{"compound": "PbCd5S6", "space_group": "R3", "system": "at the lattice parameters of PbCd5Se6", "method": "HSE06", "remark": "without LO-TO splitting", "highest zone-center phonon frequency [cm-1]": 253}
{"compound": "Ag5In", "space_group": "C2/m", "method": "PBEsol", "remark": "without LO-TO splitting", "highest zone-center phonon frequency [cm-1]": 169}
{"compound": "Sn2Sc2Te5", "space_group": "P-3m1", "method": "rVV10", "remark": "without LO-TO splitting", "highest zone-center phonon frequency [cm-1]": 215}
{"compound": "Mg5ZnO6", "space_group": "Amm2", "method": "PBEsol", "remark": "without LO-TO splitting", "highest zone-center phonon frequency [cm-1]": 622}